Computed values

With transition-state theory on optB88-vdW//r2SCAN+rVV10, we obtain for trimethylindium adsorbed on bare Mo(110) (1.12 nm² cell) (remark: not checked against measurements) an Arrhenius E_des for intact molecular desorption at 250 °C of 0.54 eV, a log10 k_des (k_des in s⁻¹) for desorption of the intact molecule at 150 °C of 11.0, a log10 k_des (k_des in s⁻¹) for desorption of the intact molecule at 250 °C of 12.3 and a log10 k_des (k_des in s⁻¹) for desorption of the intact molecule at 350 °C of 13.1. Calculations on tricarbonyl(2,3-dimethylbutadiene)ruthenium adsorbed on a full inhibitor layer of pyridine (bound by pyridine → pyridine*; 2.5 per nm²), less one molecule per cell, on clean Ru(0001) (1.57 nm² cell) with transition-state theory on r2SCAN+rVV10 (remark: not checked against measurements; with estimated vibrations) yield an Arrhenius E_des for intact molecular desorption at 250 °C of 3.80 eV, a log10(ν_des / s⁻¹) for desorption of the intact molecule at 250 °C of 19.8, a log10 k_des (k_des in s⁻¹) for desorption of the intact molecule at 150 °C of -25.5, a log10 k_des (k_des in s⁻¹) for desorption of the intact molecule at 250 °C of -16.8 and a log10 k_des (k_des in s⁻¹) for desorption of the intact molecule at 350 °C of -10.9. With transition-state theory on rev-vdW-DF2//r2SCAN+rVV10, we obtain for Mo(C6H6)2 adsorbed on a full inhibitor layer of butanethiol (bound by BuSH → C4H9* + S* + ½ H2; 2.7 per nm²) on clean W(110) (1.48 nm² cell) (remark: not checked against measurements; a structure isn't fully relaxed; with estimated vibrations) an Arrhenius E_des for intact molecular desorption at 250 °C of 0.57 eV, a log10 k_des (k_des in s⁻¹) for desorption of the intact molecule at 150 °C of 9.7, a log10 k_des (k_des in s⁻¹) for desorption of the intact molecule at 250 °C of 11.0 and a log10 k_des (k_des in s⁻¹) for desorption of the intact molecule at 350 °C of 11.8. With transition-state theory on rev-vdW-DF2//r2SCAN+rVV10, we obtain for MoF6 adsorbed on F-terminated amorphous Al2O3 (7.2 F nm⁻²) (1.11 nm² cell) (remark: not checked against measurements; a lower, reacted state exists; includes a rearrangement of the surface; one patch of a glass that a learned potential made; the slab has a lower form) an Arrhenius E_des for intact molecular desorption at 250 °C of 1.54 eV, a log10 k_des (k_des in s⁻¹) for desorption of the intact molecule at 150 °C of -0.4, a log10 k_des (k_des in s⁻¹) for desorption of the intact molecule at 250 °C of 3.1, a log10 k_des (k_des in s⁻¹) for desorption of the intact molecule at 350 °C of 5.5 and a log10 k_des (k_des in s⁻¹) for desorption of the intact molecule at 450 °C of 7.2. Calculations on tetrakis(dimethylamido)hafnium adsorbed on a full inhibitor layer of dichlorodimethylsilane (bound by SiMe2Cl2 + H* → SiC2H6Cl* + HCl; 2.6 per nm²), less one molecule per cell, on amorphous Si3N4, surface groups: 4.3 NH2/nm² + 4.3 NH/nm² (1.16 nm² cell) with transition-state theory on rev-vdW-DF2//r2SCAN+rVV10 (remark: not checked against measurements; one patch of a glass that a learned potential made; the slab has a lower form; with estimated vibrations) yield an Arrhenius E_des for intact molecular desorption at 250 °C of 0.66 eV, a log10 k_des (k_des in s⁻¹) for desorption of the intact molecule at 150 °C of 11.2 and a log10 k_des (k_des in s⁻¹) for desorption of the intact molecule at 250 °C of 12.8. Calculations on aniline adsorbed on TiN(111), with a full layer of NH in the places of the next N (0.93 nm² cell) with transition-state theory on rev-vdW-DF2//r2SCAN+rVV10 (remark: not checked against measurements) yield an Arrhenius E_des for intact molecular desorption at 250 °C of 0.39 eV, a log10 k_des (k_des in s⁻¹) for desorption of the intact molecule at 150 °C of 11.8 and a log10 k_des (k_des in s⁻¹) for desorption of the intact molecule at 250 °C of 12.7. Calculations on MoCl5 adsorbed on a full inhibitor layer of trimethoxy(propyl)silane (bound by Si(nPr)(OMe)3 + H* → SiC5H13O2* + CH4O; 2.0 per nm²), less one molecule per cell, on non-crystalline TiO2 with 4.1 surface OH groups per square nanometer (1.46 nm² cell) with transition-state theory on HSE06-D3(BJ)//r2SCAN+rVV10 (remark: not checked against measurements; one patch of a glass that a learned potential made; with estimated vibrations) yield an Arrhenius E_des for intact molecular desorption at 400 °C of 1.58 eV, a log10 k_des (k_des in s⁻¹) for desorption of the intact molecule at 250 °C of 2.5, a log10 k_des (k_des in s⁻¹) for desorption of the intact molecule at 400 °C of 5.9 and a log10 k_des (k_des in s⁻¹) for desorption of the intact molecule at 550 °C of 8.1. With transition-state theory on optB88-vdW//r2SCAN+rVV10, we obtain for SiH4 adsorbed on SiOCH, modeled as methylated amorphous SiO2 with 2.8 Si-CH3 and 1.4 OH per nm² (1.45 nm² cell) (remark: not checked against measurements; one patch of a glass that a learned potential made; the slab may have a lower form) an Arrhenius E_des for intact molecular desorption at 250 °C of 0.31 eV, a log10 k_des (k_des in s⁻¹) for desorption of the intact molecule at 150 °C of 10.1, a log10 k_des (k_des in s⁻¹) for desorption of the intact molecule at 250 °C of 10.8, a log10 k_des (k_des in s⁻¹) for desorption of the intact molecule at 350 °C of 11.3 and a log10 k_des (k_des in s⁻¹) for desorption of the intact molecule at 450 °C of 11.6. Calculations on MoO2Cl2 adsorbed on a full inhibitor layer of bis(dimethylamino)dimethylsilane (bound by SiMe2(NMe2)2 + H* → SiC4H12N* + C2H7N; 2.3 per nm²), less one molecule per cell, on hydroxylated m-ZrO2(-111) with 4.5 bridging OH/nm² (1.33 nm² cell) with transition-state theory on rev-vdW-DF2//r2SCAN+rVV10 (remark: not checked against measurements; with estimated vibrations) yield an Arrhenius E_des for intact molecular desorption at 400 °C of 2.28 eV, a log10 k_des (k_des in s⁻¹) for desorption of the intact molecule at 250 °C of -3.3, a log10 k_des (k_des in s⁻¹) for desorption of the intact molecule at 400 °C of 1.6 and a log10 k_des (k_des in s⁻¹) for desorption of the intact molecule at 550 °C of 4.7. With transition-state theory on rev-vdW-DF2//r2SCAN+rVV10, we obtain for MoCl5 adsorbed on a full inhibitor layer of acetic acid (bound by AcOH + OH* → C2H3O2* + H2O; 5.6 per nm²) on Cu2O(100) with 5.6 bridging OH per nm² (a model of copper's native oxide) (1.43 nm² cell) (remark: not checked against measurements; its electronic state is in doubt; with estimated vibrations) an Arrhenius E_des for intact molecular desorption at 400 °C of 0.59 eV, a log10 k_des (k_des in s⁻¹) for desorption of the intact molecule at 250 °C of 11.1, a log10 k_des (k_des in s⁻¹) for desorption of the intact molecule at 400 °C of 12.4 and a log10 k_des (k_des in s⁻¹) for desorption of the intact molecule at 550 °C of 13.1. Calculations on HfCl4 adsorbed on a full inhibitor layer of pyrrole (bound by pyrrole + OH* → C4H4N* + H2O; 3.3 per nm²) on amorphous HfO2 with 6.7 OH per nm² (1.19 nm² cell) with transition-state theory on r2SCAN+rVV10 (remark: not checked against measurements; one patch of a glass that a learned potential made; with estimated vibrations) yield an Arrhenius E_des for intact molecular desorption at 250 °C of 0.92 eV, a log10(ν_des / s⁻¹) for desorption of the intact molecule at 250 °C of 18.2, a log10 k_des (k_des in s⁻¹) for desorption of the intact molecule at 150 °C of 7.2, a log10 k_des (k_des in s⁻¹) for desorption of the intact molecule at 250 °C of 9.3 and a log10 k_des (k_des in s⁻¹) for desorption of the intact molecule at 350 °C of 10.7. With transition-state theory on r2SCAN+rVV10, we obtain for Mo(CO)6 adsorbed on amorphous Ta2O5 with 4.7 OH per nm² (1.27 nm² cell) (remark: not checked against measurements; one patch of a glass that a learned potential made; the slab has a lower form) an Arrhenius E_des for intact molecular desorption at 250 °C of 0.70 eV, a log10(ν_des / s⁻¹) for desorption of the intact molecule at 250 °C of 17.2, a log10 k_des (k_des in s⁻¹) for desorption of the intact molecule at 150 °C of 8.8, a log10 k_des (k_des in s⁻¹) for desorption of the intact molecule at 250 °C of 10.5, a log10 k_des (k_des in s⁻¹) for desorption of the intact molecule at 350 °C of 11.5 and a log10 k_des (k_des in s⁻¹) for desorption of the intact molecule at 450 °C of 12.3. With transition-state theory on optB88-vdW//r2SCAN+rVV10, we obtain for bis(ethylcyclopentadienyl)ruthenium adsorbed on a full inhibitor layer of diethyl sulfide (bound by Et2S → C4H9S* + ½ H2; 2.7 per nm²), less one molecule per cell, on bare Cu(111) (1.48 nm² cell) (remark: not checked against measurements; with estimated vibrations) an Arrhenius E_des for intact molecular desorption at 250 °C of 1.07 eV, a log10 k_des (k_des in s⁻¹) for desorption of the intact molecule at 150 °C of 5.5, a log10 k_des (k_des in s⁻¹) for desorption of the intact molecule at 250 °C of 8.0 and a log10 k_des (k_des in s⁻¹) for desorption of the intact molecule at 350 °C of 9.6.